Simulation summary

According to WC, a sheet of WS2 (tungsten disulfide) (isotropic in-plane strain of +0.5%) has an ionization energy of 5.7 eV.